First-principles data

When interstitial Fe in wurtzite GaN [P63mc] (charge +1, spin 3/2, about C3v symmetry, nucleus: Ga with 4 N at 1.92 to 2.01 Å and 1 Fe at 2.53 Å, 2.53 Å from the atom with the most spin, mean of 3 alike) is calculated with r²SCAN on HSE06 geometries (remark: the isotropic part lacks core polarization; in a test radical the isotropic part was over 25% off the all-electron value), the isotropic hyperfine parameter a(⁶⁹Ga) is -3.66 MHz and the axial hyperfine coupling constant b of ⁶⁹Ga (with A∥ = a + 2b) is -0.58 MHz.